Computed values

HSE06+D3(BJ) predicts that V2Te (space group P4/nmm, #129) has a near-Fermi-level density of states (DOS, window half-width ≈ 0.4 eV) of 0.542 states/eV per atom. LDA gives a (001)-oriented Y5Ir2 surface (space group C2/c, #15) (3.5 Å thick film) a near-Fermi-level density of states (DOS, window half-width ≈ 0.2 eV) of 1.095 states/eV per atom. PBEsol predicts that Ag2Zn2AlGaSe6 (space group P1, #1) has a V/N of 23.6 A^3/atom. PBEsol predicts that Ir5InAl4 (space group P4/mmm) has a V/N of 14.0 A^3/atom. PBEsol+DMFT gives MnGa4 (space group R-3m, #166) a largest paramagnetic-state d-shell local moment at long times of 0.656 μB and a largest instantaneous d-shell moment m_inst of 1.986 μB. PBEsol predicts that the (010) surface of La2GaAl5 (space group Amm2) (16.5 Å film) has an E_surf of 1.27 J m⁻². PBEsol gives a (001)-oriented MgCo4Sn6 surface (space group I-42m, #121) (14.0 Å thick film) a near-Fermi-level density of states (DOS, window half-width ≈ 0.2 eV) of 0.567 states/eV per atom. PBE0 gives a Mn(Ag) center (6-fold site) in Ag4TeO4S (space group P2_13, #198) (1 out of 16) (remark: doubtful: the k-mesh, or the interpolation on it, may be too coarse) a calculated max. energy gap near EF of 1.211 eV.